Simulation summary

The etch step (*Ge)(*Si)(*SiH)GeH + H2O(g) → (*Si)(*SiH)GeH(OH) + *GeH (H2O breaking the Ge-Ge back bond) on H-covered Si0.5Ge0.5(100) surface (2×1, 1 H on each dimer atom) (at the Ge initially bonded to H (1.54 Å), Si (2.40 Å), Si (2.46 Å) and Ge (2.44 Å), breaking its 2.44 Å bond, 1.22 nm² cell) was studied in transition-state theory on HSE06-D3(BJ)//r2SCAN+rVV10 with a ωB97M-V cluster correction (remark: r2SCAN+rVV10 missed its lab check on barriers; one random arrangement of the alloy), where its log10 of the rate of crossing the barrier in s⁻¹ (from the gas at 1 Torr, per free site, 25 °C) equals -25.6, its log10 of the rate of crossing the barrier in s⁻¹ (from the gas at 1 Torr, per free site, 250 °C) equals -13.6, its log10 of the rate of crossing the barrier in s⁻¹ (from the gas at 1 Torr, per free site, 600 °C) equals -7.1, its log10 of the rate constant of crossing the barrier in s⁻¹ (from the adsorbed state, 25 °C) equals -19.9 and its log10 of the rate constant of crossing the barrier in s⁻¹ (from the adsorbed state, 250 °C) equals -6.6.
The reaction H(g) + NH2* → NH* + H2(g) (abstraction by a radical) at a surface C atom on diamond(001)-2×1, otherwise covered with H (neighbouring C capped by H, 1.01 nm² simulation cell) was studied in transition-state theory on HSE06-D3(BJ)//r2SCAN+rVV10 (remark: r2SCAN+rVV10 missed its lab check on barriers), where its log10 of the rate of crossing the barrier in s⁻¹ (from the gas at 1 Torr, per free site, 700 °C) equals 4.0, its log10 of the rate of crossing the barrier in s⁻¹ (from the gas at 1 Torr, per free site, 900 °C) equals 4.3 and its log10 of the rate of crossing the barrier in s⁻¹ (from the gas at 1 Torr, per free site, 1100 °C) equals 4.4.
Within transition-state theory on HSE06-D3(BJ)//r2SCAN+rVV10, the reaction Ga(CH3)3(g) + H* → Ga(CH3)2* + CH4(g) (exchange with a surface group; the molecule's C atom bonds to the surface group's H atom, and the rest of the molecule stays on the surface) at a surface P atom on H-capped GaP(001)-2×2 (1 H atom per dimer, A_cell = 1.18 nm²) (remark: not checked against measurements) is found to have a log10 of the rate of crossing the barrier in s⁻¹ (from the gas at 1 Torr, per free site, 400 °C) of 0.3, a log10 of the rate of crossing the barrier in s⁻¹ (from the gas at 1 Torr, per free site, 550 °C) of 0.3, a log10 of the rate of crossing the barrier in s⁻¹ (from the gas at 1 Torr, per free site, 700 °C) of 0.3, a log10 of the rate constant of crossing the barrier in s⁻¹ (from the adsorbed state, 400 °C) of 5.6, a log10 of the rate constant of crossing the barrier in s⁻¹ (from the adsorbed state, 550 °C) of 6.8 and a log10 of the rate constant of crossing the barrier in s⁻¹ (from the adsorbed state, 700 °C) of 7.7.
Within transition-state theory on HSE06-D3(BJ)//r2SCAN+rVV10, the etch step (*Ge)(*GeH)2GeBr + HF(g) → (*Ge)(*GeH)GeBrF + *GeH2 (HF breaking the Ge-Ge chain bond) on H-terminated Ge(110) (one H per surface Ge atom) (computational cell spanning 1.36 nm² in the surface plane) (remark: r2SCAN+rVV10 missed its lab check on barriers) is found to have a log10 of the rate of crossing the barrier in s⁻¹ (from the gas at 1 Torr, per free site, 25 °C) of -35.8, a log10 of the rate of crossing the barrier in s⁻¹ (from the gas at 1 Torr, per free site, 250 °C) of -19.0, a log10 of the rate of crossing the barrier in s⁻¹ (from the gas at 1 Torr, per free site, 600 °C) of -10.0, a log10 of the rate constant of crossing the barrier in s⁻¹ (from the adsorbed state, 25 °C) of -30.5 and a log10 of the rate constant of crossing the barrier in s⁻¹ (from the adsorbed state, 250 °C) of -12.2.
Within transition-state theory on RPBE//r2SCAN+rVV10, the reaction NH3 → NH2* + H* (dissociative adsorption) on pristine Ag(111) surface (cell cross-section 1.15 nm² parallel to the surface) (remark: r2SCAN+rVV10 missed its lab check on barriers) is found to have a log10 of the rate of crossing the barrier in s⁻¹ (from the gas at 1 Torr, per free site, 100 °C) of -25.7, a log10 of the rate of crossing the barrier in s⁻¹ (from the gas at 1 Torr, per free site, 200 °C) of -19.7, a log10 of the rate of crossing the barrier in s⁻¹ (from the gas at 1 Torr, per free site, 300 °C) of -15.7 and a log10 of the rate of crossing the barrier in s⁻¹ (from the gas at 1 Torr, per free site, 400 °C) of -12.9.
The etch step (*C)3Si• + HF(g) → (*C)3SiF + H(g) (the dangling bond taking F from HF) on 4H-SiC(0001), with one H on each top Si atom (0.98 nm² cell) was studied in transition-state theory on HSE06-D3(BJ)//r2SCAN+rVV10 with a ωB97M-V cluster correction (remark: r2SCAN+rVV10 missed its lab check on barriers; a lower path may exist; on the hexagonally stacked one of this polytype's two terraces; semilocal DFT tends to lower or remove radicals' barriers), where its log10 of the rate of crossing the barrier in s⁻¹ (from the gas at 1 Torr, per free site, 25 °C) equals -8.4, its log10 of the rate of crossing the barrier in s⁻¹ (from the gas at 1 Torr, per free site, 250 °C) equals -3.3, its log10 of the rate of crossing the barrier in s⁻¹ (from the gas at 1 Torr, per free site, 600 °C) equals -0.4 and its log10 of the rate constant of crossing the barrier in s⁻¹ (from the adsorbed state, 25 °C) equals -1.4.
Within transition-state theory on rev-vdW-DF2//r2SCAN+rVV10, the reaction O-AlMe(OiPr)* + H2O → O-Al(OH)(OiPr)* + CH4 (co-reactant's ligand exchange; following O-H* + AlMe2(OiPr) → O-AlMe(OiPr)* + CH4; the grafted Al is bonded to one O and one OH of the surface) on amorphous Ta2O5 with 4.7 OH per nm² (1.27 nm² cell) (remark: r2SCAN+rVV10 missed its lab check on barriers; one patch of a glass that a learned potential made) is found to have a log10 of the rate of crossing the barrier in s⁻¹ (from the gas at 1 Torr, per free site, 100 °C) of -1.2, a log10 of the rate of crossing the barrier in s⁻¹ (from the gas at 1 Torr, per free site, 200 °C) of -0.5, a log10 of the rate of crossing the barrier in s⁻¹ (from the gas at 1 Torr, per free site, 300 °C) of -0.1, a log10 of the rate of crossing the barrier in s⁻¹ (from the gas at 1 Torr, per free site, 400 °C) of 0.2, a log10 of the rate constant of crossing the barrier in s⁻¹ (from the adsorbed state, 100 °C) of 1.1 and a log10 of the rate constant of crossing the barrier in s⁻¹ (from the adsorbed state, 200 °C) of 3.5.
Within transition-state theory on RPBE//r2SCAN+rVV10, the reaction H2O → OH* + H* (dissociative adsorption) on InAs(110) surface without adsorbates (cell cross-section 1.57 nm² parallel to the surface) (remark: r2SCAN+rVV10 missed its lab check on barriers) is found to have a log10 of the rate of crossing the barrier in s⁻¹ (from the gas at 1 Torr, per free site, 100 °C) of -10.7, a log10 of the rate of crossing the barrier in s⁻¹ (from the gas at 1 Torr, per free site, 200 °C) of -7.9, a log10 of the rate of crossing the barrier in s⁻¹ (from the gas at 1 Torr, per free site, 300 °C) of -6.1, a log10 of the rate of crossing the barrier in s⁻¹ (from the gas at 1 Torr, per free site, 400 °C) of -4.8, a log10 of the rate constant of crossing the barrier in s⁻¹ (from the adsorbed state, 100 °C) of -4.8 and a log10 of the rate constant of crossing the barrier in s⁻¹ (from the adsorbed state, 200 °C) of -1.1.
The reaction Si-H* + AlCl3 → Si-Cl* + AlHCl2 (ligand's swap with surface hydrogen) on (2×1) dimer reconstruction of silicon (100) bearing one chemisorbed hydrogen atom on each dimer atom (calculated in a cell of 1.18 square nanometers) was studied in transition-state theory on HSE06-D3(BJ)//r2SCAN+rVV10 with a CCSD(T) cluster correction (remark: not checked against measurements; the products lie above the transition state), where its log10 of the rate of crossing the barrier in s⁻¹ (from the gas at 1 Torr, per free site, 100 °C) equals -1.5, its log10 of the rate of crossing the barrier in s⁻¹ (from the gas at 1 Torr, per free site, 200 °C) equals -0.9, its log10 of the rate of crossing the barrier in s⁻¹ (from the gas at 1 Torr, per free site, 300 °C) equals -0.5, its log10 of the rate of crossing the barrier in s⁻¹ (from the gas at 1 Torr, per free site, 400 °C) equals -0.2, its log10 of the rate constant of crossing the barrier in s⁻¹ (from the adsorbed state, 100 °C) equals -0.5 and its log10 of the rate constant of crossing the barrier in s⁻¹ (from the adsorbed state, 200 °C) equals 2.2.
Within transition-state theory on RPBE//r2SCAN+rVV10, the reaction H2(g) + Cl* → H* + HCl(g) (exchange with a surface group; the molecule's H atom bonds to the surface group's Cl atom, and the rest of the molecule stays on the surface) at a surface Ga atom on otherwise clean GaAs(001) with the c(4×4)α reconstruction (H adsorbed on an adjacent As atom, dimer at the centre of its block, A = 1.28 nm²) (remark: not checked against measurements) is found to have a log10 of the rate of crossing the barrier in s⁻¹ (from the gas at 1 Torr, per free site, 400 °C) of -7.6, a log10 of the rate of crossing the barrier in s⁻¹ (from the gas at 1 Torr, per free site, 550 °C) of -5.4 and a log10 of the rate of crossing the barrier in s⁻¹ (from the gas at 1 Torr, per free site, 700 °C) of -3.9.
Within transition-state theory on rev-vdW-DF2//r2SCAN+rVV10, the reaction H2O(g) → OH* + H* (dissociative adsorption; OH goes to the In atom and H to the P atom) at two top atoms that face each other across a trough (bare In and bare P) on clean InP(110) slab (calculated in a cell of 1.47 square nanometers) (remark: r2SCAN+rVV10 missed its lab check on barriers) is found to have a log10 of the rate of crossing the barrier in s⁻¹ (from the gas at 1 Torr, per free site, 400 °C) of 3.4, a log10 of the rate of crossing the barrier in s⁻¹ (from the gas at 1 Torr, per free site, 550 °C) of 3.3, a log10 of the rate of crossing the barrier in s⁻¹ (from the gas at 1 Torr, per free site, 700 °C) of 3.3, a log10 of the rate constant of crossing the barrier in s⁻¹ (from the adsorbed state, 400 °C) of 7.9, a log10 of the rate constant of crossing the barrier in s⁻¹ (from the adsorbed state, 550 °C) of 8.8 and a log10 of the rate constant of crossing the barrier in s⁻¹ (from the adsorbed state, 700 °C) of 9.5.
Within transition-state theory on ωB97M-V//r2SCAN+rVV10 with a CCSD(T) cluster correction, the reaction O-H* + SbI3 → O-SbI2* + HI (first ligand exchange) on low-cristobalite SiO2(101) with 4.9 single silanol groups per square nanometre (cell cross-section 1.63 nm² parallel to the surface) (remark: r2SCAN+rVV10 missed its lab check on barriers; a higher saddle may lie on the way) is found to have a log10 of the rate of crossing the barrier in s⁻¹ (from the gas at 1 Torr, per free site, 100 °C) of -5.1, a log10 of the rate of crossing the barrier in s⁻¹ (from the gas at 1 Torr, per free site, 200 °C) of -4.2, a log10 of the rate of crossing the barrier in s⁻¹ (from the gas at 1 Torr, per free site, 300 °C) of -3.6, a log10 of the rate of crossing the barrier in s⁻¹ (from the gas at 1 Torr, per free site, 400 °C) of -3.1, a log10 of the rate constant of crossing the barrier in s⁻¹ (from the adsorbed state, 100 °C) of -2.5 and a log10 of the rate constant of crossing the barrier in s⁻¹ (from the adsorbed state, 200 °C) of 0.5.
The etch step O3(g) → O (on 1 S) + O2 (near the surface, with no covalent bond to it) (O3 breaking its O-O bond) on MoS2 (monolayer) (simulation cell with a 1.40 nm² cross-section parallel to the surface) was studied in transition-state theory on HSE06-D3(BJ)//r2SCAN+rVV10 (remark: not checked against measurements; a spin crossing wasn't calculated), where its log10 of the rate of crossing the barrier in s⁻¹ (from the gas at 1 Torr, per free site, 25 °C) equals -9.6, its log10 of the rate of crossing the barrier in s⁻¹ (from the gas at 1 Torr, per free site, 250 °C) equals -4.2 and its log10 of the rate of crossing the barrier in s⁻¹ (from the gas at 1 Torr, per free site, 600 °C) equals -1.1.
The reaction O-H* + SiH3Cl → O-SiH3* + HCl (first ligand exchange) on (-111) surface of monoclinic HfO2, hydroxylated with 2.3 terminal and 2.3 bridging OH per nm² (calculated in a cell of 1.31 square nanometers) was studied in transition-state theory on rev-vdW-DF2//r2SCAN+rVV10 (remark: r2SCAN+rVV10 missed its lab check on barriers; a higher saddle may lie on the way; a lower path may exist; other bonds change too), where its log10 of the rate of crossing the barrier in s⁻¹ (from the gas at 1 Torr, per free site, 200 °C) equals 0.4, its log10 of the rate of crossing the barrier in s⁻¹ (from the gas at 1 Torr, per free site, 300 °C) equals 0.7, its log10 of the rate of crossing the barrier in s⁻¹ (from the gas at 1 Torr, per free site, 400 °C) equals 1.0, its log10 of the rate constant of crossing the barrier in s⁻¹ (from the adsorbed state, 100 °C) equals -2.3, its log10 of the rate constant of crossing the barrier in s⁻¹ (from the adsorbed state, 200 °C) equals 1.3 and its log10 of the rate constant of crossing the barrier in s⁻¹ (from the adsorbed state, 300 °C) equals 3.7.
The etch step (*N)2(*NH)SiF + COF2(g) → (*N)2SiF2 + *NH(COF) (COF2 breaking the Si-N back bond (to *NH)) on amorphous Si3N4 with 4.3 F and 4.3 NH per nm² (at the Si that starts bonded to F at 1.59, N at 1.69, N at 1.80 and N at 1.84 Å, whose 1.69 Å bond breaks, 1.16 nm² cell) was studied in transition-state theory on r2SCAN+rVV10 (remark: this method missed its lab check on barriers; its edge-sharing tetrahedra may be unusually reactive; one patch of a glass that a learned potential made; one site of one small amorphous model; the path runs on past a lower adduct; the surface is metastable, as it has a lower form), where its log10 of the rate of crossing the barrier in s⁻¹ (from the gas at 1 Torr, per free site, 25 °C) equals -23.8, its log10 of the rate of crossing the barrier in s⁻¹ (from the gas at 1 Torr, per free site, 250 °C) equals -13.4, its log10 of the rate of crossing the barrier in s⁻¹ (from the gas at 1 Torr, per free site, 600 °C) equals -7.8, its log10 of the rate constant of crossing the barrier in s⁻¹ (from the adsorbed state, 25 °C) equals -19.6, its log10 of the rate constant of crossing the barrier in s⁻¹ (from the adsorbed state, 250 °C) equals -6.6 and its log10 of the rate constant of crossing the barrier in s⁻¹ (from the adsorbed state, 600 °C) equals 0.2.
Within transition-state theory on rev-vdW-DF2//r2SCAN+rVV10, the ligand transfer O* + SiF4 → O-SiF3* + F*, which hands F to a top Ti atom (originally bonded to 5 O) on TiO2 (rutile, P4₂/mnm, clean (110) surface) (simulation cell with a 1.15 nm² cross-section parallel to the surface) (remark: not checked against measurements; sensitive to the slab's thickness) is found to have a log10 of the rate of crossing the barrier in s⁻¹ (from the gas at 1 Torr, per free site, 150 °C) of 1.6, a log10 of the rate of crossing the barrier in s⁻¹ (from the gas at 1 Torr, per free site, 250 °C) of 1.6, a log10 of the rate of crossing the barrier in s⁻¹ (from the gas at 1 Torr, per free site, 350 °C) of 1.6, a log10 of the rate constant of crossing the barrier in s⁻¹ (from the adsorbed state, 150 °C) of 7.4, a log10 of the rate constant of crossing the barrier in s⁻¹ (from the adsorbed state, 250 °C) of 8.3 and a log10 of the rate constant of crossing the barrier in s⁻¹ (from the adsorbed state, 350 °C) of 8.9.